Calculated properties

Compound	Symmetry	Case	Functional	Remark	Result
bixbyite Sc2O3	-	substitutional zirconium on the scandium site next to substitutional aluminum on the scandium site, charge 0, C1 symmetry, atom: the defect's Al, with 6 O as neighbours	DFT (r2SCAN)	-	largest eigenvalue of the on-site force-constant matrix (all other atoms held fixed) 17.8 eV/Å²; self-force constant along the middle principal axis with the rest of the lattice frozen 13.5 eV/Å²; minimum principal value of the onsite force-constant tensor Φii (all other atoms clamped) 11.2 eV/Å²
β-Ga2O3	-	interstitial lithium next to substitutional carbon on the oxygen site, charge 0, spin 1/2, on the O site with 4 Ga at a mean 2.01 Å, about C1 symmetry, nucleus: Ga with 5 O at 1.92 to 2.12 Å and 1 C at 2.23 Å, 2.23 Å from the atom with the most spin	r²SCAN on HSE06 geometries	this charge is never the stable one	e²qQ/h for ⁶⁹Ga -10.6 MHz; Voronoi spin population of the atom 0.071 electrons
surface obtained from bare rutile SnO2(110) by removing 2.3 O per nm² and incorporating 2 Br for every O lost	-	reaction O(surface) + Br2(g) → 2 Br(surface) + 1/2 O2(g), 1.29 nm² surface cell	RPBE//r²SCAN+rVV10	not checked against measurements; sensitive to the slab's thickness	cumulative average reaction energy up to this coverage, starting from zero 0.00 eV
4H-SiC	P63mc	Ti on Si's site next to interstitial H, on the quasi-cubic site of Si, net spin 1 μB at charge 0 and 0 μB at charge -1, in a metastable form at charge 0	DD-r²SCAN + one-dimensional multiphonon theory with HSE06 coupling	one charge is never the lowest (negative U); such values missed their lab check badly, and real capture can be far faster	hole-capture cross section of the -1 charge state at 300 K, direct multiphonon process 6.8e-15 cm²
indium arsenide InAs	-	substitutional bismuth on the arsenic site, charge q = 0, n_def = 1×10²⁰ cm⁻³	HSE06 (partly with r²SCAN force constants) + T-matrix and Boltzmann transport	the same calculation in r2SCAN missed its lab check	mean defect-induced phonon scattering rate at 0.5 THz 0.11 ns⁻¹; mean defect-induced phonon scattering rate at 1 THz 11 ns⁻¹; mean defect-induced phonon scattering rate at 1.5 THz 46 ns⁻¹; mean defect-induced phonon scattering rate at 2 THz 30 ns⁻¹
fluorinated α-Al2O3(1-102), with 8.2 terminal F and 8.2 bridging F per nm²	-	band of the Al-F stretch of F bonded to Al (the higher in wavenumber of 2 such; one mode per cell), cell area 1.2 nm²	rev-vdW-DF2	not checked against measurements	IR band intensity per simulation cell (electric field along the surface normal) 550 km/mol
β-phase Si3N4(0001) at coverages of 6.0 NH2 nm⁻² and 6.0 NH nm⁻²	-	reaction N-Zr(NMe2)3* + NH3 + NH3 → N-Zr(NH2)(NMe2)2* + HNMe2 + NH3 (co-reactant's ligand exchange; following N-H* + Zr(NMe2)4 → N-Zr(NMe2)3* + HNMe2; the grafted Zr is bonded to one NH and one NH2 of the surface), 1.50 nm² supercell	HSE06-D3(BJ)//r²SCAN+rVV10 with a ωB97M-V cluster correction	not checked against measurements; includes a rearrangement of the surface	E_coads of both molecules prior to reaction, negative for binding -0.94 eV
monoclinic HfO2	-	substitutional cadmium on the hafnium site, charge -1, spin 1/2, about C1 symmetry, nucleus: Cd with 7 O at 2.15 to 2.46 Å, part of the defect, 2.46 Å from the atom with the most spin	DD-PBE0 on HSE06 geometries	this charge is never the stable one	Voronoi spin population of the atom 0.022 electrons
5-coordinated surface site of GaF3 (01-12)	-	ligand transfer F* + B(CH3)3 → CH3* + BF(CH3)2, which hands CH3 to a top Ga atom (originally bonded to 5 F), 2.01 nm² surface cell	rev-vdW-DF2//r²SCAN+rVV10	r2SCAN+rVV10 missed its lab check on barriers; a lower path may exist	activation energy Ea, referenced to the adsorbed state 0.22 eV; transition state energy with respect to the separated reactants -0.37 eV; reverse reaction barrier with the products still adsorbed 0.70 eV
palladium silicide Pd2Si	P-62m	manganese diffusion via vacancies, replacing palladium, with a palladium-site vacancy as its partner	RPBE on r²SCAN geometries	not checked against measurements	Eb(solute–vacancy), with Eb > 0 for attraction 0.02 eV
amorphous Mo36Si54O10	-	melt-quenched	LDA on PBEsol geometries	its elements have begun to separate, so it may depend on the cell's size; a learned potential made the glass	DOS at the Fermi level 0.44 states/(eV atom)
GaN (P63mc) with Hf on 1.39% of the Ga sites (6.1×10²⁰ cm⁻³)	-	periodic array of neutral dopants, at the undoped r2SCAN lattice, no spin-orbit coupling	TASK on r²SCAN geometries	not checked against measurements	centre of the Hf d level in the conduction band measured from the top of the valence band 5.15 eV; E_bottom(Hf d level in CB) − EV 4.98 eV; upper edge of the hafnium d resonance in the conduction band with respect to the valence-band maximum 5.46 eV; Hf d-level filling in the conduction band 0.0 %; Hf weight (Hf d level in CB) 45 %
a free-standing (111) film of 6 cation layers cut from polar orthorhombic (Pca21) ZrO2	-	polar axis c, 1×2 cell, with 2 × (OH⁻ added on the positive face and H⁺ added on the negative face), doped with 2 Y for Zr and 1 O vacancy per 92 Å² cell, dopants in the outermost cation layer at the polarization's positive face	PBEsol on r²SCAN+rVV10 geometries	not checked against measurements	solution energy relative to bixbyite Y2O3 and monoclinic ZrO2 -0.949 eV per Y
(101) surface of α-cristobalite SiO2 bearing 2.4 trimethylsiloxy and 2.4 OH groups per square nanometer	-	N atom (in a molecule with no bond to the surface; bonded to 2 C and W; one of 2 alike) of intact adsorbed W(NtBu)2(NMe2)2, adsorbate coverage of 0.61 per nm²	r²SCAN ΔSCF on r²SCAN+rVV10 geometries	not checked against measurements; one of several forms of this termination	N 1s core-level shift relative to N bonded to 2 C and W in gas-phase W(NtBu)2(NMe2)2 -0.85 eV; initial-state part of the N 1s shift (relative to N bonded to 2 C and W in gaseous W(NtBu)2(NMe2)2) -0.13 eV; final-state (screening) part of the N 1s shift (relative to N bonded to 2 C and W in gaseous W(NtBu)2(NMe2)2) -0.72 eV
an extra Pt atom in hydrogenated amorphous silicon carbonitride (SiCN:H) with 39% H	-	charge 0, mean over cells' lowest sites	r²SCAN+rVV10 on r²SCAN geometries	not checked against measurements; the glass is a bond-switching model	solution energy with respect to elemental bulk Pt 0.68 eV; solution energy relative to a free Pt atom -5.43 eV
amorphous In-Zn oxide (In:Zn = 1:5)	-	Zn atom (bonded to 4 O at 1.92 to 2.07 Å), defect-free, quenched sample 3	DFT (r2SCAN)	such values missed their lab check; a learned potential made the glass	C_Q(⁶⁷Zn) 22.0 MHz; quadrupole asymmetry parameter η 0.42
Sn-for-Ru substitution in amorphous Ru70Ta30	-	averaged over the different sites	DFT (r2SCAN)	not checked against measurements; a learned potential made the glass	substitution energy with bulk Sn and bulk Ru as reference states 0.48 eV
amorphous Ga-Zn mixed oxide with a molar Ga-to-Zn ratio of 5:1	-	O atom (bonded to 2 Ga and 1 Zn; 2.65 Å from the defect) at interstitial H (charge +1; as a hydroxyl; nearest metals Ga at 2.5 Å, Ga at 2.5 Å, Ga at 2.8 Å, Zn at 3.1 Å and Zn at 3.3 Å)	HSE06 on r²SCAN geometries	such values missed their lab check; a learned potential made the glass	NQCC C_Q for ¹⁷O 4.36 MHz
Ce-substituted wurtzite ZnO (cation-site fraction 2.08%) with compensating cation vacancies (cation-site fraction 2.08%)	-	no applied stress, one quasirandom Zn46CeO48 supercell, lowest-energy route found for polarity inversion of 48 f.u., path unconstrained	HSE06 on r²SCAN+rVV10 geometries	-	calculated energy band gap (at the transition state) 2.62 eV
the aqueous oxidation of the Si-Si bond of SiH(OSiH3)2-SiH3 (a cluster model of silicon's native oxide) by H2O2 with HCl	-	3 further explicit waters, etchant at 1 mol/L, its parts already together, one-step oxidation	LC-ωPBE-D3(BJ)/SMD//B3LYP-D4	this method missed its lab check	largest free energy barrier at 25 °C measured from the reactants or any preceding minimum 131.2 kJ/mol; decadic logarithm of the Eyring–Polanyi rate per bond in s⁻¹ at 25 °C with the pre-formed etchant complex at 1 mol dm⁻³ -10.2
amorphous In-Zn mixed oxide with a molar In-to-Zn ratio of 1:2	-	O atom (bonded to 2 In and 2 Zn; 2.96 Å from the defect) at an O vacancy holding one H (charge -1; as H on metal; the missing O was bonded to 4 Zn; nearest metals Zn at 1.7 Å, Zn at 1.7 Å, Zn at 1.9 Å, Zn at 2.3 Å and Zn at 3.2 Å)	DFT (r2SCAN)	such values missed their lab check; a learned potential made the glass; it may ionize in a larger cell; metals trap two of the electrons, and in HSE06 such forms are almost never as stable as charge +1	NQCC C_Q for ¹⁷O -2.88 MHz; quadrupole asymmetry parameter η 0.24
thermal ALD of CoSi2 on Co/Si-terminated CoSi2(110) using CoCl2, SiCl4 and H2 in sequence	-	doses: 10 Pa for 2 s then 100 Pa for 10 s then 100 Pa for 10 s, with 5 s purges	a mean-field microkinetic model on RPBE//rev-vdW-DF2 (worse than guessing on published processes)	this model missed its lab check; growth may be false or begin too cold, as the functionals may put it too far downhill; growth from the precursor alone may be false; some by-products' volatility is assumed; self-limited growth, off the film's composition	net Co growth per cycle at 400 °C 0.52 atoms/nm²; net Si growth per cycle at 400 °C 0.00 atoms/nm²
free-standing (-111) slab of monoclinic (P21/c) ZrO2 with 6 cation layers	-	bare, doped with 1 Nb for Zr and 1 N for O per 44 Å² cell, dopants in the outermost cation layer	r²SCAN on r²SCAN+rVV10 geometries	not checked against measurements	Nb solution energy with monoclinic NbON as source and monoclinic ZrO2 as sink 0.070 eV per Nb; doping-induced change in the vacuum level difference (dopant-side surface minus opposite surface) -0.15 eV
Ti5Si3	P63/mcm	interstitial Os	RPBE on r²SCAN geometries	not checked against measurements; a lower, disordered structure isn't counted	Os defect formation energy (reference: elemental bulk Os) 1.79 eV
InGaZnO4 in the R3m structure with 11.1% P occupancy of the In positions (dopant density 1.4×10²¹ cm⁻³)	-	crystal with separate Ga and Zn layers, neutral dopants in a periodic supercell, undoped r2SCAN lattice parameters, Cs site symmetry, without SOC	TASK on r²SCAN geometries	not checked against measurements; another form is close in energy, and other methods may prefer it; the conduction band edge is ill-defined	shift with doping of the lowest-lying state of the split conduction band minimum (CBM) -1.515 eV; fraction of conduction-band-edge spectral weight in the lowest of the split levels 22 %; doping-induced shift of the second-lowest level of the split conduction band edge 0.312 eV; CB-edge spectral weight in the 2nd-lowest split level 75 %
indium gallium zinc oxide InGaZnO4	P2/m	substitutional rhenium on the gallium site, Ga and Zn ordered in rows, charge +2, spin 1, about Cs symmetry, nucleus: In with 6 O at 2.13 to 2.25 Å, 3.69 Å from the atom with the most spin, mean of 2 alike	PBEsol on HSE06 geometries	-	Voronoi spin population of the atom 0.008 electrons
wurtzite Al0.67Sc0.33N(0001) film sandwiched between two W(110) electrodes under short-circuit boundary conditions	-	8 cation planes thick, ordered alloy with zigzag chains of the rarer cation, bcc W strained to fit the film, abrupt single-domain model, with 1/3 N removed for each outermost cation at its top interface, polarized toward the top interface, planes counted from the interface that the polarization points away from	r²SCAN+rVV10	not checked against measurements	out-of-plane polar cation–anion displacement δz in cation plane 7 0.51 Å
gaseous GeH3(NMe2)	-	name: (dimethylamino)germane	G0W0@ωB97X-D3(BJ)//ωB97X-D3(BJ)	-	negative of the energy of occupied level 1 relative to vacuum, counted from the highest, degenerate levels grouped 8.7 eV; negative of the energy of occupied level 2 relative to vacuum, counted from the highest, degenerate levels grouped 11.9 eV; negative of the energy of occupied level 3 relative to vacuum, counted from the highest, degenerate levels grouped 12.3 eV; negative of the energy of occupied level 4 relative to vacuum, counted from the highest, degenerate levels grouped 12.4 eV; negative of the energy of occupied level 5 relative to vacuum, counted from the highest, degenerate levels grouped 13.2 eV; negative of the energy of occupied level 6 relative to vacuum, counted from the highest, degenerate levels grouped 13.9 eV
amorphous multicomponent oxide with In, Ga and Zn cations in a mole ratio of 3:1:1	-	O atom (bonded to 2 In and 1 Ga; 2.51 Å from the defect) at an O vacancy with one H 3.6 Å away (charge -1; as H on metal; the missing O was bonded to 3 In; the metals nearest to the vacant site are Ga at 1.7 Å, In at 1.7 Å, In at 2.3 Å, In at 3.1 Å and In at 3.1 Å)	LAK on r²SCAN geometries	such values missed their lab check; a learned potential made the glass; it may ionize in a larger cell; metals trap two of the electrons, and in HSE06 such forms are almost never as stable as charge +1	NQCC C_Q for ¹⁷O 4.20 MHz
Ir	Fm-3m	randomly placed Ru atoms on Ir sites, defect-to-lattice-site ratio 25.0:100	DFT (PBEsol)	-	root-mean-square displacement of atoms from their ideal lattice positions 0.02 Å; peak principal strain w.r.t. the perfect crystal of equal volume, any cell, error up to 2 percentage points 0.1 %
substitutional Rh at the Al site 2.1 Å below the Al/Co-terminated CoAl(110) surface	-	-	r²SCAN+rVV10 on rescaled rev-vdW-DF2 geometries	the same calculation in rev-vdW-DF2 missed its lab check on pure metals; the slab may have a lower magnetic state	formation energy of substitutional Rh on the Al site (referenced to the elemental solids) 2.32 eV; impurity segregation energy, E(this site) − E(same site type 4.1 Å deep) -0.25 eV
tetragonal (P42/nmc) Hf0.5Zr0.5O2 with Eu on 12.5% of the cation sites and compensating vacancies on 3.12% of the O sites	-	stress-free, one quasi-random Hf14Zr14Eu4O62 cell	r²SCAN+rVV10	the tetragonal cell is distorted, and is tetragonal only on average; nearer to cubic than to tetragonal	average AIM (Bader) charge of Eu 2.22 e; average AIM (Bader) charge of Hf 2.73 e; average AIM (Bader) charge of Zr 2.70 e; average AIM (Bader) charge of O -1.37 e